(101) surface of α-cristobalite SiO2 with 4.9 Q³ silanols/nm², band of the O-C stretch of CH3 bonded to O (mixed with the bend of CH bonded to two C and Hf; 2 modes per cell) at the reacting site after the step O-H* + Hf(MeCp)2Me(OMe) → O-Hf(MeCp)2(OMe)* + CH4, 1.6 nm² cell / r2SCAN+rVV10 (remark: not checked against measurements; the product may have lower forms) / infrared intensity (per cell, field normal to the surface): 18 km/mol